Simulation summary

crystal	space group	case	theory	enthalpy of formation [eV/atom]	expt.
Sc3RuC4	Immm	-	PBEsol	-0.54	-
As2BCs3	C2/c, no. 15	-	r2SCAN	-0.54	-
Bi2MoO6	Cmce, no. 64	-	r2SCAN	-1.69	-
C18ClSi18Ti36	Amm2, no. 38	without spin polarization	r2SCAN	-0.83	-
O6SbTiY	P312, no. 149	-	r2SCAN	-2.84	-
Bi7TcSb24Se48	P1	-	r2SCAN+rVV10	-0.28	-
Ba7O2Sb3	I4/mmm, no. 139	-	r2SCAN	-1.77	-
Sc4YZr	Amm2, no. 38	-	PBEsol	0.01	-
CGe5O24Zn12	P1, no. 1	-	r2SCANh	-1.70	-
YOsB4	Pbam	-	r2SCAN+rVV10	-0.64	-
Al4C6Hf3	R-3m, no. 166	-	r2SCAN	-0.62	-
CaGe4Mn4Th	Cmmm, no. 65	-	r2SCAN	-0.54	-
Ag2CdSe3SiTe	Cm, no. 8	-	r2SCAN+rVV10	-0.34	-
Sc16InGe7Se32	P-43m	-	r2SCAN	-1.41	-
Hf5NiSn3	P6_3/mcm, no. 193	-	r2SCAN	-0.45	-
O4RuZn	P2/c, no. 13	-	r2SCAN+U	-1.01	-
Cu3Si (tricopper silicide)	P6_3/mmc, no. 194	-	PBEsol	-0.11	Cu3Si (phase not stated): formation enthalpy -13.6 kJ/mol
SrPdCd4	Cmcm	-	r2SCAN	-0.35	-
F6GdHgNa	P3, no. 143	-	r2SCAN	-3.18	-
CoNi3Si8	Pm-3m, no. 221	-	r2SCAN	-0.40	-
K2NiF4-type dibarium stannate	-	-	HSE06	-2.40	-
Ca2CrO6W	P2_1/c, no. 14	-	r2SCAN+U	-2.79	-
Heusler Fe2GaV	-	-	LDA	-0.36	-
AgKO	I4/mmm, no. 139	-	r2SCAN	-0.89	-